Computed values

Calculations on gaseous Mo(PMe3)2 (name: bis(trimethylphosphine)molybdenum) with G0W0@ωB97X-D3(BJ)//ωB97X-D3(BJ) (remark: not checked against measurements) yield an EB of occupied level 13 (numbered from the HOMO, degenerate levels grouped) of 15.3 eV, an EB of occupied level 14 (numbered from the HOMO, degenerate levels grouped) of 17.7 eV, an EB of occupied level 15 (numbered from the HOMO, degenerate levels grouped) of 22.4 eV and an EB of occupied level 16 (numbered from the HOMO, degenerate levels grouped) of 24.3 eV.

Calculations on an O atom (bonded to 3 Ga; 2.94 Å from the defect) at an O vacancy holding one H (charge +1; as H on metal; the missing O was bonded to 3 Ga; nearest metals Ga at 1.9 Å, Ga at 2.2 Å, Ga at 2.5 Å, Ga at 3.4 Å and Ga at 3.4 Å) in amorphous In-Ga oxide (In:Ga = 1:5) with r2SCAN (remark: not checked against measurements; a learned potential made the glass; includes a lasting rearrangement of the glass; without the cell's charged background, about 0.2 eV higher per unit of positive charge; with the core hole its sign may differ) yield an O 1s binding energy shift without final-state effects, relative to the O average in the defect-free film of 0.00 eV and a ΔEB(O 1s, initial state) with respect to the same site in the defect-free cell of 0.12 eV.

With DD-r2SCAN, we obtain for indium-site cobalt in bixbyite In2O3 (at the In site with 6 O neighbors (average distance 2.18 Å), spin moment 1 μB in the +1 charge state and 2 μB in the 0 charge state, with the 0 charge state in a metastable structure) (remark: a lower electronic state was found; such values missed their lab check) an emission FWHM at 0 K for electron capture in charge state +1 of 0.51 eV.

Calculations on the calcium-lanthanum pair (Ca(Al)–La(Al)) in alpha-Al2O3 [R-3c] (charge 0, spin 1/2, about C1 symmetry, nucleus: Ca with 6 O at 2.03 to 2.47 Å, part of the defect, 2.47 Å from the atom with the most spin) with HSE06 (remark: the isotropic part lacks core polarization) yield a smallest-magnitude principal value of the ⁴³Ca hyperfine tensor of 3.68 MHz, a Ca-43 hyperfine principal value with the intermediate modulus of 4.25 MHz and a largest principal ⁴³Ca hyperfine interaction constant by absolute value of 4.43 MHz.

With HISS, we obtain for tin-site zinc in cassiterite (O2Sn) (spin state with total moment 2 μB for defect charge 0 and 1 μB for defect charge -1) (remark: the same atoms are lower as another defect; this method missed its lab check) a charge-state transition level (0/−1) referenced to the VBM of 1.70 eV and a charge-state transition level (0/−1) under the CBM of 2.35 eV.

With binary-encounter-Bethe (BEB) theory on G0W0 levels//ωB97X-D3(BJ), we obtain for gaseous HfBr4 (name: hafnium tetrabromide) (remark: not checked against measurements) a Maxwellian electron-impact ionization rate coefficient at Te = 2 eV of 5.5e-16 m³/s, a Maxwellian electron-impact ionization rate coefficient at Te = 3 eV of 5e-15 m³/s, a Maxwellian electron-impact ionization rate coefficient at Te = 5 eV of 3.3e-14 m³/s and a Maxwellian electron-impact ionization rate coefficient at Te = 10 eV of 1.6e-13 m³/s.

With DD-r2SCAN, we obtain for the aluminum-hydrogen pair (Al(Si)–H(i)) in α-quartz O2Si [P3221] (spin state with total moment 1 μB for defect charge +1 and 0 μB for defect charge 0) (remark: such values missed their lab check) a reorganisation energy λ for q = +1, starting at the q = 0 equilibrium geometry of 1.48 eV, a HR factor, q = +1, starting at the q = 0 geometry of 26, an energy of the effective phonon mode at charge +1, 1D configuration coordinate for the +1/0 transition of 48 meV, a reorganisation energy λ for q = 0, starting at the q = +1 equilibrium geometry of 1.81 eV, a HR factor, q = 0, starting at the q = +1 geometry of 27 and an energy of the effective phonon mode at charge 0, 1D configuration coordinate for the +1/0 transition of 61 meV.

Calculations on the reaction Ru(acac)2(CO)2* → Ru(acac)(CO)2* + acac* on Al-terminated RuAl(100) precovered with 22.3 Ru per nm² (1.61 nm² cell, acac: acetylacetonate) with harmonic transition-state theory on rev-vdW-DF2 (remark: this method missed its lab check on clean surfaces' barriers; the program warned about an electronic state; the search may have missed a lower arrangement of the layer; DFT didn't follow the whole path; may be too fast, as any rise to the separated fragments isn't counted) yield a log10 of the forward rate constant in s⁻¹ at 200 °C of 7.9, a log10 of the forward rate constant in s⁻¹ at 300 °C of 8.8, a log10 of the forward rate constant in s⁻¹ at 400 °C of 9.4 and a log10 of the reaction probability per incident gas molecule at 300 °C of 0.0.

With harmonic transition-state theory on r2SCAN+rVV10//rev-vdW-DF2, we obtain for the reaction Al(C2H5)(Cp)* → Al(Cp)* + C2H5* on Al-terminated Ni2Al3(10-11) (remark: the same calculation in rev-vdW-DF2 missed its lab check on barriers; an adsorbate's ring lies on the surface, and has nearly left its metal; the barrier may be far too high, as the path may not begin at the reactant's lowest pose) a log10 of the forward rate constant in s⁻¹ at 200 °C of 5.7, a log10 of the forward rate constant in s⁻¹ at 300 °C of 6.9 and a log10 of the forward rate constant in s⁻¹ at 400 °C of 7.8.

With HISS, we obtain for interstitial H near the interfaces of the ZrO2/SiO2 stack on Si(001) (1.3 Å into the amorphous SiO2 from interface 1, the upper (001) face of Si against SiO2, bonded to 1 O at charge +1, bonded to 1 Si at charge -1) (remark: one site in one model; shallow levels aren't counted; its rebonding leaves an atom further out short of a bond; its depth differs with its charge) a ground-state charge state in the p-type limit (EF at the Si VBM) of 1 e and a defect charge state with the Fermi level at the Si conduction band edge of -1 e.

Calculations on O interstitial near the m-HfO2(001)/a-SiO2 interface (5.5 Å from interface 1 in a-SiO2, bonded to 1 O for q = +2 and to 2 Si for q = -2) with HSE06 (remark: one site in one model; includes a wider rearrangement of the stack; the defect moves or rebonds away from this site; its depth differs with its charge; this method missed its lab check) yield an effective correlation energy U_eff at charge state +1 of -0.84 eV and an effective correlation energy U_eff at charge state 0 of 1.75 eV.

With optB86b-vdW on r2SCAN geometries, we obtain for tantalum-site magnesium in NTa [P-62m] (lowest-energy inequivalent site) (remark: not checked against measurements; may not be converged with the cell's size) a defect formation energy of dissolved Mg, chemical potentials fixed by bulk Mg and bulk Ta of 0.51 eV.

With r2SCAN ΔSCF on r2SCAN+rVV10 geometries, we obtain for a Br atom (in Br2Si; bonded to Si) of reacted SiBr4 (split into Br2Si (on Ir and O) and 2 × Br (on Ir)) on (111) surface of iridium with 25% of its fcc hollows occupied by oxygen in a 2×2 superstructure (θ = 0.98 nm⁻²) (remark: its lab check passed, but had no case like this; other products may be lower) a Br 3d5/2 core-level binding energy relative to EF (calibrated against one experimental peak) of 68.83 eV.

With r2SCAN, we obtain for a Zn atom (bonded to 4 O; 2.88 Å from the defect) at an O vacancy (charge +2; the missing O was bonded to 4 Zn; nearest metals Zn at 1.9 Å, Zn at 2.0 Å, Zn at 2.1 Å, Zn at 2.9 Å and Zn at 3.3 Å) in amorphous In-Zn oxide (In:Zn = 1:5) (remark: such values missed their lab check; a learned potential made the glass) a C_Q (e²qQ/h) of ⁶⁷Zn of 16.7 MHz and an electric-field-gradient (EFG) asymmetry η of 0.12.

Calculations on an O atom (neighbours Ga at 1.85 Å (which has 4 O), Ga at 1.98 Å (5 O), In at 2.25 Å (5 O); 2.39 Å from the defect) at an O vacancy (charge +2; the missing O was bonded to 2 Ga and 1 Zn; nearest metals Zn at 2.1 Å, Ga at 2.4 Å, Zn at 2.9 Å, Ga at 2.9 Å and In at 3.1 Å) in InGaZnO4 in the amorphous phase (convolved with a 1 eV broadening function, energies calibrated on the observed peak of ZnO) with r2SCAN with a full core hole (remark: such values missed their lab check; a learned potential made the glass) yield an oxygen K-edge photoabsorption onset (defined by σ reaching 0.25 Mb) of 531.95 eV, an O K-edge XAS centroid (528–548 eV) of 538.26 eV, a photon energy of the 1st of 3 absorption maxima at the oxygen K edge of 533.5 eV, a position of the 2nd of 3 oxygen K-edge absorption peaks of 538.0 eV and an O K-edge XANES peak position (peak 3 of 3) of 542.8 eV.

Calculations on Mg on Si's site next to N on C's site in 4H-SiC [P63mc] (4H polytype, charge 0, spin 1/2, on the hexagonal site of C and the quasi-cubic site of Si, about C1 symmetry, nucleus: C with 4 Si at 1.88 to 1.90 Å, 2.88 Å from the atom with the most spin, the higher in isotropic coupling's size of 2 such) with r2SCAN on HSE06 geometries yield a net spin within the atom's Voronoi cell of 0.062 electrons.

With r2SCAN, we obtain for Ta→Ni substitution (Ta in place of Ni) at the Σ3 (111)[1-10] symmetric tilt GB in CsCl-structure NiAl (one segregated atom for every 0.57 nm² of boundary) (remark: not checked against measurements; the fracture surfaces are metastable) a ΔW_sep per solute atom (Rice-Wang), solute at the most stable site of either fracture surface, negative for embrittlement of -0.80 eV, a ΔW_sep per unit area with the solute on its preferred fracture surface, at the most stable site of -0.23 J m-2 and a free surface segregation energy E_seg (bulk NiAl substitutional reference, solute in its lowest-energy site on either fracture surface, exothermic negative) of -1.52 eV.

With r2SCAN on HSE06 geometries, we obtain for the sulfur-sulfur pair (S(O)–S(O)) in m-HfO2 (charge +1, spin 1/2, on the O site with 3 Hf at a mean 2.08 Å and the O site with 3 Hf at a mean 2.08 Å, about C1 symmetry, nucleus: O with 4 Hf at 2.14 to 2.26 Å, 2.97 Å from the atom with the most spin) (remark: this charge is never the stable one; the sign means little, as η is near 1) a ¹⁷O nuclear quadrupole coupling e²Qq/h of -0.62 MHz.

Calculations on Si–O bond cleavage in SiF3-OSiH3 (a cluster model of SiO2) by OH⁻ in aqueous solution (explicit solvation by 4 further H2O, 1 mol dm⁻³ etchant, by an associative mechanism) with LC-ωPBE-D3(BJ)/SMD//B3LYP-D4 (remark: this method missed its lab check) yield a free energy of activation ΔG_act (25 °C, max. rise from reactants or any prior minimum) of 62.3 kJ/mol and a per-bond log10 TST rate (rate in s⁻¹) for 1 M etchant at T = 25 °C of 1.9.

With BEEF-vdW on rev-vdW-DF2 geometries, we obtain for an ordered monolayer of the thiol C4H10S (R-SH → RS* + ½ H2, R = butyl) on clean Al(111) (Γ = 3.63 molecules nm⁻², 1/cell) (remark: not checked against measurements) a Φ_bare of 4.29 eV.

With RPBE on rescaled r2SCAN geometries, we obtain for F bound to the C vacancy in CV [Fm-3m] (remark: not checked against measurements; run without spin, though r2SCAN would give the crystal moments) a log₁₀ cv for 50% F trapping at 100 °C (cv in vacancies per host atom) of -29.9, a log₁₀ cv for 50% F trapping at 400 °C (cv in vacancies per host atom) of -16.4 and a log₁₀ cv for 50% F trapping at 800 °C (cv in vacancies per host atom) of -10.1.

Calculations on F interstitial in amorphous In-Ga-Zn-O (In:Ga:Zn = 3:1:1) with r2SCAN (remark: a learned potential made the glass; not checked against measurements; a lower hop is often missed; one hop doesn't show how mobile it is) yield a standard deviation over sites of the lowest single-hop barrier for F migration, charge -1 of 0.28 eV.

With DD-PBE0 on HSE06 geometries, we obtain for Ga on As's site next to Zn on Ga's site in zinc-blende GaAs [F-43m] (charge 0, spin 1/2, about Cs symmetry, nucleus: Zn with 3 As at 2.39 to 2.40 Å, part of the defect, 3.13 Å from the atom with the most spin) (remark: probably depends on the cell's size) a zinc-67 nuclear quadrupole coupling constant (NQCC) of 51.9 MHz and a net spin within the atom's Voronoi cell of 0.004 electrons.

Calculations on the aluminum-gallium pair (Al(Ge)–Ga(Ge)) in argutite (GeO2) (charge -1, spin 1/2, about Cs symmetry, nucleus: Al with 6 O at 1.84 to 1.98 Å, part of the defect, 1.98 Å from the atom with the most spin) with PBEsol on HSE06 geometries (remark: the isotropic part lacks core polarization) yield an isotropic hyperfine parameter a for ²⁷Al of -10.5 MHz and a b(²⁷Al) = (A∥ − A_iso)/2 of 0.40 MHz.